DFT results

With DFT (PBEsol), we obtain for PbGa$_{2}$O$_{4}$ (space group No. 227) a formation energy from the elements of -1.6 eV/atom. Calculations on a (0001)-oriented cobalt surface (space group No. 191) (film 10.4 angstroms in thickness) with PBEsol+DMFT yield a maximum long-time d-shell magnetic moment in the paramagnetic phase of 1.511 μB, a largest instantaneous d-electron local moment of 1.851 μB and a ratio of the quasiparticle effective mass to the band mass of 2.697. With DFT (PBEsol), we obtain for Fe$_{2}$Pt$_{2}$Ni$_{3}$ (space group No. 12) a density of states N(E) averaged over approximately E$_{F}$ ± 0.4 eV of 1.162 states/eV per atom, a spin polarization near E$_{F}$ of -53.88 % and a maximum local spin moment of 2.760 μB. With SCAN+rVV10, we obtain for Cd$_{2}$Mg$_{3}$ZnO$_{6}$ (space group No. 8) a m$_{e}$* of 0.28 m_e. With DFT (PBEsol), we obtain for Rb$_{2}$Al$_{3}$ (space group No. 139) an average volume per atom of 32 Å³/atom. Calculations on a (110)-oriented FeCo$_{2}$Pt$_{5}$Ni$_{2}$ surface (space group No. 123) (film 7.6 angstroms in thickness) with r2SCAN meta-GGA yield a vacuum work function of 5.0 eV. Calculations on Sr substituting for Ba (next to 3 O) in Ba6IrO2 (space group C2/m) (1 in 18) with MGGAC yield a density of states N(E) averaged over approximately E$_{F}$ ± 0.4 eV of 0.664 states/eV per atom. Calculations on a neutral Al-on-La antisite (site 1 of 5) in La14YAl (space group P4/mmm) (32-atom cell) with r2SCAN meta-GGA yield a density of states N(E) averaged over approximately E$_{F}$ ± 0.4 eV of 1.403 states/eV per atom. With r2SCAN meta-GGA, we obtain for HfZrIr$_{2}$Sn$_{2}$ (space group No. 31) a calculated density of 12.66 g cm⁻³, a mean nearest-neighbour (NN) spacing of 2.724 Å, an a-axis length of 4.269 Å, a unit cell dimension b of 6.952 Å, a length of lattice vector c of 7.879 Å and an average nearest-neighbor distance around Hf (CN = 8) of 2.937 Å. Calculations on a (001)-oriented LaSn surface (space group No. 63) (film 11.0 angstroms in thickness) with r2SCAN meta-GGA yield a density of states N(E) averaged over approximately E$_{F}$ ± 0.2 eV of 0.798 states/eV per atom. With MACE-MPA-0 (machine-learned potential), we obtain for a neutral Te vacancy (site 2 of 2) in Li2In2STe3 (space group C2) (32-atom cell, from the pure elements) a defect formation energy of 2.0 eV. With DFT (PBEsol), we obtain for a (10$\bar{1}$0)-oriented Cu$_{2}$Al surface (space group No. 164) (film 3.6 angstroms in thickness) a specific surface energy of 1.8 J m-2. With r2SCAN meta-GGA, we obtain for a (001)-oriented YPo surface (space group No. 225) (film 6.2 angstroms in thickness) a density of states N(E) averaged over approximately E$_{F}$ ± 0.2 eV of 0.635 states/eV per atom. With PET-OMAD-S (machine-learned potential), we obtain for Hf$_{2}$ZrN$_{4}$ (space group No. 63) a B$_{0}$ of 243 GPa. With HSE06 hybrid DFT, we obtain for the (110) surface of Y4AuAl3 (space group P4/mmm) (12.6 Å film) a density of states N(E) averaged over approximately E$_{F}$ ± 0.2 eV of 0.421 states/eV per atom. With DFT (PBEsol), we obtain for Ag substituting for Cu in Y2Rh3Cu (space group R-3m) (1 in 4) a density of states N(E) averaged over approximately E$_{F}$ ± 0.4 eV of 0.754 states/eV per atom. Calculations on the (001) surface of ScTe2 (space group Immm) (13.5 Å film) with DFT (PBEsol) (remark: doubtful) yield a density of states N(E) averaged over approximately E$_{F}$ ± 0.2 eV of 0.542 states/eV per atom. Calculations on a (11$\bar{2}$0)-oriented ScCuOS surface (space group No. 166) (film 3.6 angstroms in thickness) with HSE06 hybrid DFT yield a specific surface energy of 0.7 J m-2. Calculations on MgYSn$_{2}$ (space group No. 123) with HISS yield a density of states N(E) averaged over approximately E$_{F}$ ± 0.4 eV of 0.416 states/eV per atom. With HSEsol, we obtain for a (100)-oriented Mg$_{2}$ZnO$_{3}$ surface (space group No. 36) (film 14.7 angstroms in thickness) (remark: doubtful: it includes the strain energy of another functional's geometry) a specific surface energy of 1.5 J m-2. With PET-OMat-S (machine-learned potential), we obtain for the (010) surface of ScBiS2 (space group C2/c) (9.1 Å film) a specific surface energy of 0.5 J m-2. Calculations on a neutral Ba vacancy in LiBaSb (space group P63/mmc) (24-atom cell) with DFT-LDA yield a calculated widest gap in the density of states around E$_{F}$ of 0.681 eV and a calculated energy separation between the highest filled and lowest empty states of 0.000 eV. Calculations on a (110)-oriented Be$_{2}$SeTe surface (space group No. 122) (film 7.6 angstroms in thickness) with GLLB-SC yield a calculated band gap of 3.7 eV. Calculations on Si substituting for Sn in Fe2TlSnO6 (space group R3) (1 in 4) with MGGAC yield a maximum local spin moment of 4.069 μB.